Computed values

formula & symmetry & case & theory & result & lab value \\
\hline
cubic cerium dioxide & - & geometry: r2SCAN & r2SCAN with independent particles and G0W0's gap & electronic permittivity 5.96 & electronic permittivity 5.31 (fluorite) \\
VCrIrPt intermetallic & Pmmm & - & r2SCAN & field gradient Vzz (Ir) 5.98 ×10²¹ V/m²; field gradient's asymmetry (Ir) 0.95; quadrupole coupling size (Ir) 118 MHz; highest NQR line (Ir) 67.2 MHz & - \\
titanium tin selenide Ti$_{4}$SnSe$_{8}$ & R$\bar{3}$m & - & HSE06 & calculated band gap 0.21 eV & - \\
barium calcium iron oxide Ba$_{3}$CaFe$_{2}$O$_{9}$ & P6$_{3}$/mmc & - & r2SCAN+SOC & orbital moments (spins along c, Fe) 0.005 μB; orbital moments (spins along a, Fe) 0.003 μB & - \\
Co$_{4}$NiPt$_{3}$ intermetallic & Immm & - & r2SCAN+SOC & orbital moments (spins along a, Ni) 0.050 μB; orbital moments (spins along b, Ni) 0.016 μB & - \\
TiMnCu$_{4}$In$_{2}$ intermetallic & P4/mmm & - & r2SCAN+SOC & magnetic anisotropy constant -0.029 MJ/m³; magnetic anisotropy energy -0.021 meV per magnetic atom & - \\
TaMn$_{2}$Pt$_{3}$ intermetallic & P4/mmm & - & r2SCAN+SOC & orbital moments (spins along c, Ta) -0.032 μB; orbital moments (spins along c, Mn) 0.023 μB; orbital moments (spins along [110], Mn) 0.025 μB & - \\
manganese iron silicide MnFeSi$_{4}$ & P4/mmm & - & r2SCAN & colour CIELAB (b*) 2 & - \\